At the DFT-r2SCAN level, Ag6SrAs2 (P4/mmm, tetragonal) (6 GPa) shows an electronic DOS in a window of about ±0.2 eV centered on the Fermi energy of 0.320 states/eV per atom.
At the r2SCAN-L level, SrAsH (R3m) (+1.5% biaxial strain in the (0001) plane, other dimensions held) shows an orientationally averaged effective hole mass (harmonic average) of 0.308 m_e, a median photon energy hν for optical transitions of 4.363 eV, an E_strain of 2.238 meV per atom and an avg. in-plane stress (+ = tension) of 1.304 GPa.
According to rev-vdW-DF2, HfW2O8 (P-3m1) (-2% biaxial strain in the (0001) plane) has a lattice strain perpendicular to the (0001) planes of 5.204 %.
At the DFT-PBE level, Co3Nd4Ge8 (Pmm2, orthorhombic) shows a formation energy of -0.66 eV/atom.